Simulation summary

CaPtGeO$_6$ (P$\bar{3}$1c); hybrid DFT (HSE06); calculated E$_g$: 0.6 eV
TaPtSi (Pnma); DFT (r2SCAN); first-neighbor distance r(Pt–Si): 2.38 Å; first-neighbor distance r(Ta–Si): 2.65 Å
Sc$_4$GeS$_2$ (Cmcm); DFT (r2SCAN); N(E$_F$): 0.65 per eV per atom
Rh$_2$CuIn (P4/mmm); DFT (r2SCAN); resistivity × MFP, worst axis: 12.6 ×10⁻¹⁶ Ω m²
SrPbTeO$_6$ (P$\bar{3}$1c); r2SCAN shifted to the HSE06 gap; long-wavelength refractive index: 1.89; ion-clamped dielectric constant: 3.59; real refractive index (589 nm): 1.94; Δn(λ → ∞): 0.095; Δn at 589 nm: 0.105; Abbe number: 25
Rb2NiO2 (I4/mmm); r2SCAN+U; K$_0$: 30 GPa
CsAgUS3 (Cmcm); r2SCAN+rVV10; occupied U 5f band centre relative to the VBM: -0.79 eV; 3p-projected electron count per S site in the occupied bands: 4.7; occupied S 3p band centre relative to the VBM: -2.96 eV
LaNiAgP$_2$ (P4/nmm); DFT (r2SCAN); ε′(633 nm): 6.4; ε″(633 nm): 13
ZrAu$_6$Al$_2$ (P$\bar{3}$m1); DFT (r2SCAN); average Bader volume of Zr: 13.6 Å³; average Bader volume of Au: 21.9 Å³; average Bader volume of Al: 7.7 Å³
Sc8Hf2Zr (C2/m); DFT (r2SCAN); net spin moment: 0.0 μB per atom
Sr$_2$Ag$_3$AuSn$_4$ (P$\bar{4}$m2); DFT (r2SCAN); Bader partial charge averaged over Sr sites: 1.43 e; Bader partial charge averaged over Ag sites: -0.56 e; Bader partial charge averaged over Au sites: -0.94 e; Bader partial charge averaged over Sn sites: -0.06 e
2-MnP$_4$; DFT (r2SCAN); formation energy per atom: -0.3 eV/atom